Computed values

[PBEsol] α-cristobalite SiO2(101) with 4.9 single silanols per nm², band of the bend of OH bonded to Si (mixed with the Si-O stretch of OH bonded to Si; motion of the slab's own bonds; one mode per cell) at the reacting site before the step O-SiMe3* + SiH(NMe2)3 → O-SiH(NMe2)2* + SiMe3(NMe2) (earlier: SiMe3(NMe2) binds at O-H and loses NMe2 as HNMe2), 1.6 nm² cell (remark: such values missed their lab check in r2SCAN+rVV10): harmonic vibrational frequency = 988 cm-1
[B3LYP-D4/C-PCM] second transition state in the aqueous cleavage of the In-O bond of In(OH)2(H2O)-OIn(OH)2(H2O) (a cluster model of In2O3) by HO2⁻ (keeping its O-O bond), 3 further explicit waters, etchant at 1 mol/L, a path on which the metal first binds the new group; at this point: H transfer: In–O distance to the leaving group = 2.181 Å, absolute value of the imaginary frequency = 567 cm-1
[r2SCAN] In-Ga-Zn oxide (amorphous, 1:1:2 metal atomic ratio), O atom (bonded to 1 In, 1 Ga and 1 Zn; 3.04 Å from the defect) at interstitial H (charge -1; as a hydroxyl; nearest metals Ga at 2.3 Å, Ga at 2.4 Å, In at 2.8 Å, In at 2.8 Å and Zn at 2.9 Å) (remark: not checked against measurements; a learned potential made the glass; it may ionize in a larger cell; metals trap two of the electrons, and in HSE06 such forms are almost never as stable as charge +1; includes a lasting rearrangement of the glass; without the cell's charged background, about 0.2 eV higher per unit of positive charge; with the core hole its sign may differ): initial-state O 1s core-level binding energy shift relative to the O average in the defect-free film = -0.22 eV, initial-state O 1s core-level shift (CLS) from the same atom's binding energy in the pristine structure = -0.15 eV
[optB88-vdW//rev-vdW-DF2] the reaction Sc(Me-amd)Cp2* → Sc(CH3NC(CH3)NCH2)Cp2* + H* on Al/Sc-terminated Al3Sc(111) precovered with 3.4 C2H5 per nm², 2.03 nm² cell, Me-amd: N,N'-dimethylacetamidinate (remark: the same calculation in rev-vdW-DF2 missed its lab check on clean surfaces' barriers): intrinsic activation energy of the surface step, from the adsorbed reactant = 1.29 eV, energy of the activated complex relative to the reactant in the gas phase = 0.21 eV
[ωB97M-V//ωB97X-D3(BJ)] gas-phase dissociation CoH(cod)⁺ (rearranged) → Co(cod) + H⁺, cod: 1,5-cyclooctadiene (remark: not checked against measurements; a ground state's spin is unsure; spin-contaminated): 0 K dissociation energy = 9.92 eV
[PBEsol on HSE06 geometries] wurtzite gallium mononitride (P6₃mc), Mg_Ga-B_Ga complex, charge 0, spin 1/2, about C1 symmetry, nucleus: Ga with 4 N at 1.88 to 1.95 Å, 1.94 Å from the atom with the most spin (remark: the isotropic part lacks core polarization): isotropic hyperfine parameter a(⁶⁹Ga) = -78.0 MHz, anisotropic part (A∥ − a_iso)/2 of the ⁶⁹Ga hyperfine interaction = 2.77 MHz
[PBEsol] single magnesium adatom at the B-type step edge, with its triangular microfacet, on copper (111) (remark: the same calculation in r2SCAN+rVV10 missed its lab check on metal adatoms): step-foot adsorption energy, E_ads = E(slab+atom) − E(slab) − E(atom) = -2.556 eV
[r2SCAN+rVV10] free-standing θ-Al₂O₃(010) slab (C2/m) with 10 cation layers, hkl relative to a 11.8 Å × 2.9 Å × 5.6 Å cell, unpassivated (remark: the same calculation in HSE06 missed its lab check; the k-mesh can miss a band edge): E_vac − E_VBM(bulk) averaged over both surfaces = 8.50 eV